Computed values

Co3Ni8 (space group C2/m) was studied in r²SCAN, where its near-Fermi-level density of states (DOS, window half-width ≈ 0.4 eV) equals 0.969 states/eV per atom, its spin polarisation in the vicinity of the Fermi level equals -71.87 %, its G_H equals 101.3 GPa, its VRH-averaged elastic modulus E equals 263.6 GPa, its maximum site-projected spin moment equals 1.991 μB and its Hill-averaged Poisson ratio equals 0.301.
Within r²SCAN, N_Ni^0 in W3Ni2N (space group P4132) (periodic cell with 24 atoms) is found to have a near-Fermi-level density of states (DOS, window half-width ≈ 0.4 eV) of 0.547 states/eV per atom.